First-principles data

Compound  Symmetry  Case  Theory  Result
Zr8Ni32Si16C  C2/m  no spin  r2SCAN  formation energy -0.61 eV per atom
HfSn2O4  P42/mbc  -  a learned potential, on slabs that it relaxed and DFT didn't  mean surface energy of the equilibrium shape, from slabs that a learned potential relaxed and DFT didn't 0.55 J/m²; share of the equilibrium shape on its main form of face, from slabs that a learned potential relaxed and DFT didn't 47 %; flatness of the equilibrium shape, from slabs that a learned potential relaxed and DFT didn't 1; elongation of the equilibrium shape, from slabs that a learned potential relaxed and DFT didn't 2.8; sphericity of the equilibrium shape, from slabs that a learned potential relaxed and DFT didn't 0.84
BAs  P63mc  interstitial H  r2SCAN, against HSE06's band edges  defect's donor level, below the conduction-band bottom 1.50 eV; defect's deepest level, from the nearer band edge 0.64 eV; defect's acceptor level, above the valence-band top 0.64 eV; formation energy of interstitial H⁺ at the valence-band top 2.60 eV
Na3Bi2O6  P2/c  -  r2SCAN  shear modulus 27 GPa; Young's modulus 71 GPa
Ti3Pd2AuBN2  P2/m  -  r2SCAN  density 9.16 g/cm³; energy above competing phases 88 meV/atom; cohesive energy 5.72 eV/atom; states at Fermi level 0.46 per eV per atom
CaNiGe3  I4mm  -  r2SCAN  volume 18.1 Å³ per atom
K4Pt3Bi2  P-62m  face: (0 0 1)  a learned potential, on slabs that it relaxed and DFT didn't  mean surface energy of the equilibrium shape, from slabs that a learned potential relaxed and DFT didn't 0.38 J/m²; share of the equilibrium shape on its main form of face, from slabs that a learned potential relaxed and DFT didn't 50 %; flatness of the equilibrium shape, from slabs that a learned potential relaxed and DFT didn't 1; elongation of the equilibrium shape, from slabs that a learned potential relaxed and DFT didn't 1.23; sphericity of the equilibrium shape, from slabs that a learned potential relaxed and DFT didn't 0.93; share of the equilibrium shape on {001}, from slabs that a learned potential relaxed and DFT didn't 12 %
Ag5Sb  Pmmn  -  r2SCAN  volume 18.6 Å³ per atom
LiBaAgGeS4  P-421m  -  r2SCAN+rVV10  formation energy -1.20 eV per atom
ScZr2TaSnC3  P63mc  -  r2SCAN  calculated band gap 0.00 eV
CdAl  P63/mmc  -  r2SCAN+rVV10  shear modulus 26 GPa; Young's modulus 69 GPa
Cs2TiW3O12  R3m  (01-12) surface  r2SCAN  surface energy 0.75 J/m²
MoCo2Zn  Fm-3m  -  r2SCAN  shear modulus 97 GPa; Young's modulus 253 GPa
ordered K0.5Li0.5Sn  I41/acd  -  r2SCAN+rVV10  bulk modulus 12 GPa
Sc7GeN7  P4/mmm  -  r2SCAN  formation energy -1.92 eV per atom
Ca5LaNi9  P31m  -  r2SCAN+rVV10  net magnetic moment 0.00 μB per atom